First-principles data

With ωB97X-D3(BJ), we obtain for gaseous Cr(CO)5(PH3) (name: pentacarbonyl(phosphine)chromium) a min. Cr-C distance (centre to ligand) of 1.877 Å, a center-to-ligand d_max(Cr–C) of 1.898 Å, a d(Cr–P) of 2.301 Å, a smallest C–Cr–C bond angle of 90 deg, a maximum bond angle θ(C-Cr-C) of 179 deg and a min ∠C-Cr-P of 89 deg.
With ωB97X-D3(BJ), we obtain for gaseous Cr(CO)5(NCMe) (name: (acetonitrile)pentacarbonylchromium) a min. Cr-C distance (centre to ligand) of 1.860 Å, a center-to-ligand d_max(Cr–C) of 1.907 Å, a d(Cr–N) of 2.067 Å, a smallest C–Cr–C bond angle of 90 deg, a maximum bond angle θ(C-Cr-C) of 180 deg and a min ∠C-Cr-N of 90 deg.
Calculations on gaseous Cr(C6H6)(CO)3⁻ (doublet, anion of: (benzene)tricarbonylchromium) with ωB97X-D3(BJ) (remark: the ion is at best metastable) yield a min. Cr-C distance (centre to ligand) of 1.815 Å, a center-to-ligand d_max(Cr–C) of 2.661 Å, a smallest C–Cr–C bond angle of 88 deg, a maximum bond angle θ(C-Cr-C) of 92 deg, a smallest C-Cr-C6H6 angle of 116 degrees and a largest C-Cr-C6H6 angle of 129 degrees.